Calculated properties

[DFT (r2SCAN)] monoclinic SnNaRbO₃ (space group #15): calculated min. direct gap (incl. SOC) = 2.71 eV
[r2SCAN+rVV10] monoclinic MgCsSbTe₃ (space group #11): calculated min. direct gap (incl. SOC) = 1.36 eV